First-principles data

Task: estimate the r2SCAN meta-GGA result for PdAs2 [Pa-3].
Answer: DOS within ~0.4 eV of EF 0.221 states/eV per atom

Task: estimate the DFT (PBE) result for a N dopant on a C site (next to 6 Ta) in Ta3HfC4 [Pm-3m] (1 in every 16 substituted) (remark: doubtful).
Answer: substitution energy E_sub -0.90 eV

Task: estimate the r2SCAN meta-GGA result for the (010) surface of IrGe [Pnma] (5.3 Å film).
Answer: work function φ 4.90 eV

Task: estimate the rev-vdW-DF2 result for a 2D sheet of SnSTe [P3m1] (1L).
Answer: DOS within ~0.2 eV of EF 0.432 states/eV per atom

Task: estimate the r2SCAN meta-GGA result for the (110) surface plane of PaYO4 [I41/amd] (slab thickness = 3.8 Å).
Answer: calculated lowest direct bandgap 3.491 eV

Task: estimate the r2SCAN+D3(BJ) result for F substituting for S in NbWS2Se2 [P-6m2] (1 in 8).
Answer: DOS within ~0.4 eV of EF 0.320 states/eV per atom

Q: What does revTPSS give for a sheet of Sb2Ge3O9?
A: The ionization potential (IP) is 6.44 eV.

Q: What does DFT (PBEsol) give for MgGeN2 [R3m]?
A: The lowest ω_opt(Γ) (< 0 if imaginary) is 150.9 cm-1.

Task: estimate the r2SCAN meta-GGA result for ZnNa2SiO4 [Pc].
Answer: enthalpy of formation -2.38 eV per atom

Task: estimate the DFT (PBE) result for the (100) surface plane of Al3As2Sb [I-4m2] (slab thickness = 4.2 Å).
Answer: surface energy per unit area 0.51 J/m²

Q: What does DFT (PBEsol) give for a neutral Zn-on-Mo antisite in Ba2ZnMoO6 [Fm-3m] (40-atom cell, from the pure elements)?
A: The E_form is 9.38 eV.

Task: estimate the r2SCAN meta-GGA result for the (010) surface plane of SnGeSiN4 [P21/m] (slab thickness = 4.7 Å).
Answer: ionization potential (IP) 5.98 eV